{"formula": "3C-silicon carbide", "case": "Zn(C) defect, net charge: +1, unpaired electrons: 3, free-carrier scattering omitted", "xc": "r2SCAN + T-matrix and Boltzmann transport", "remark": "this method missed its lab check on dopants that give free carriers; the defect's scattering is probably a little low; leaves out scattering by the defect's spin or reorientation; may not be converged in the phonon mesh; rough, as it's largely extrapolated to long waves", "300 K lattice thermal conductivity at a defect density of 1E21 cm-3 [W/m-K]": 82.1}